DFT results

Calculations on $\mathrm{Sb_{Te}}$ in Ga$_{2}$S$_{2}$Te (I4$_{1}$md, #109) (1 in every 8 substituted) with HSE06 yield a computed largest gap near E$_{F}$ of 1.716 eV, a computed ε(lowest unoccupied) − ε(highest occupied) of 1.716 eV, a total magnetization of the cell of 1 μ_B and a max. atomic spin moment m$_{s}$ of 0.382 μ_B.
With r²SCAN, we obtain for a (100)-oriented NbTiO$_{4}$ surface (Pmma, #51) (7.8 Å slab) (remark: doubtful) a work function φ of 3.9 eV.
With HSE06+D3, we obtain for a 2D form of Sr$_{2}$TeBr$_{2}$ (R-3m, #166) (3 ML) a VBM depth below vacuum of 6.4 eV.
Calculations on a (010)-oriented CdMgSSe surface (Cm, #8) (4.2 Å slab) with r2SCAN+D4 yield an electron affinity of 3.3 eV.
Calculations on a (10-10)-oriented Mn$_{2}$TiO$_{6}$ surface (P-31m, #162) (12.4 Å slab) with r²SCAN (remark: not the ground state) yield a surface energy per unit area of 2.0 J m-2.
With HSE12s, we obtain for a (110) film of TiNiGe (about 8 Å thick (on the ordered crystal's own axes), with Si for the outermost Ge) an electron affinity of 3.7 eV.
With N12, we obtain for CdCu$_{2}$GeSeTe$_{3}$ (Cm, #8) (remark: doubtful: it includes the strain energy of another functional's geometry) a ΔH$_{f}$ of -0.2 eV/atom.
Calculations on a thin (001)-oriented layer of AlW (t$_{film}$ ≈ 12 Å, surface ∥ parent {100}_cubic) with mTASK yield a D(E) averaged from about 0.2 eV below to about 0.2 eV above E$_{F}$ of 0.092 states/eV per atom.
With r²SCAN, we obtain for ZnAgYLa (F-43m, #216) a V/N of 25 Å³ per atom.
Calculations on Ta$_{2}$CN (P-6m2, #187) with vdW-DF3-opt2 yield a D(E) averaged from about 0.4 eV below to about 0.4 eV above E$_{F}$ of 0.502 states/eV per atom.
Calculations on $\mathrm{Si_{Te}}$ in sphalerite zinc telluride (1 in every 16 substituted) with PBEsol (remark: doubtful: the moment doesn't fit the electron count, so bands are partly filled on this k-mesh) yield a total magnetization of the cell of 0.881 μ_B and a max. atomic spin moment m$_{s}$ of 0.149 μ_B.
Calculations on Y4InSe3 (I4/mmm) with PET-OMat-S (machine-learned potential) yield a V/N of 26 Å³ per atom.
With r²SCAN, we obtain for the (10-10) surface of BaRuV2O8 (P-3m1) (9.5 Å film) a D(E) averaged from about 0.2 eV below to about 0.2 eV above E$_{F}$ of 0.352 states/eV per atom, a spin polarization around the Fermi energy of 60.41 % and a max. atomic spin moment m$_{s}$ of 0.649 μ_B.
With rVV10, we obtain for $\mathrm{Ga_{S}}$ (site 2 of 3) in zirconium trisulfide (P2$_{1}$/m, #11) (1 in every 36 substituted) a unit-cell edge length a of 5.196 Å, a unit-cell parameter b of 3.656 Å, a c of 9.322 Å, an average nearest-neighbor distance at the doped site of 2.566 Å and an atomic volume change ΔΩ/Ω$_{0}$ of 1.588 %.
Calculations on CoCuLaP$_{2}$ (I-4m2, #119) with HSE06 (remark: doubtful: it includes the strain energy of another functional's geometry) yield a ΔH$_{f}$ of -0.7 eV/atom.
With r²SCAN, we obtain for Pd$_{9}$VTa$_{2}$ (P4/mmm, #123) (remark: not the ground state; doubtful: the average over energy may be far from the value at the Fermi level itself, and can even change the other way) a D(E) averaged from about 0.4 eV below to about 0.4 eV above E$_{F}$ of 0.554 states/eV per atom.